Computed values

arsenolite (As$_4$O$_6$), bromine incorporated on the oxygen sublattice | the study of a defect in HSE06 (with r2SCAN+rVV10's lattice and size correction) | defect's donor level by HSE06, below the conduction-band bottom: 2.59 eV | defect's acceptor level by HSE06, above the valence-band top: 2.84 eV | defect's deepest level by HSE06, from the nearer band edge: 2.59 eV
NdIr2Zn9 (space group I41/amd), (210) surface | DFT-r2SCAN | surface energy: 1.24 J/m2
CuGaOS (space group P2$_1$/c) | DFT-r2SCAN | density: 4.49 g/cm³ | energy above competing phases: 90 meV/atom | cohesive energy: 4.20 eV/atom
Ga2SeS (space group P-3m1) | an optimally tuned hybrid with spin-orbit coupling | calculated band gap: 2.49 eV
Na$_2$Zn$_2$C$_{12}$O$_{12}$·2H$_2$O (space group P2$_1$/c) | DFT-r2SCAN | formation energy: -1.04 eV/atom
Ti7Sn4 (space group R-3m) | DFT-r2SCAN | magnetic moment: 0.00 μB/atom
InAsTe$_3$ (space group R3m) | optB86b-vdW | formation energy: -0.12 eV/atom
Ag$_2$ZnSiO$_4$ (space group Pc) | a fit to the RPA's screening (on r2SCAN's bands) | inverse range of the screening: 1.41 Å⁻¹
Ca$_2$Ta$_2$O$_7$ (space group Fd-3m), interstitial copper atom | the study of a defect (r2SCAN, against HSE06's band edges, with one trapped carrier's self-interaction removed) | defect's formation energy in mid-gap, under the growth that favours it: 2.14 eV | mid-gap cost of interstitial Cu from its element: 2.14 eV
Sc$_4$NiGe$_8$ (space group Pmm2) | DFT-r2SCAN | formation energy: -0.57 eV/atom
Sc$_3$Co$_2$Si$_3$ (space group Cmcm) | DFT-r2SCAN | formation energy: -0.80 eV/atom
Sc$_{16}$Mo$_7$SeO$_{48}$(010) surface (space group Fmmm) | DFT-r2SCAN | surface energy: 0.94 J/m2